Crystal & Space group & Theory & Result \\
\hline
Re8OsPt & Pm, no. 6 & DFT-r2SCAN & E_f -0.10 eV/atom \\
CaMgN & R-3m & DFT-r2SCAN & E_f -0.75 eV/atom \\
CuAuWTe4 & Ama2, no. 40 & DFT-r2SCAN & magnetic moment per atom 0.00 μ_B/atom \\
ZnMoN2 & R3m, no. 160 & r2SCAN with the gap of HSE06, with independent particles & film extinction coefficient at 193 nm 2.35; film n at 193 nm 2.83 \\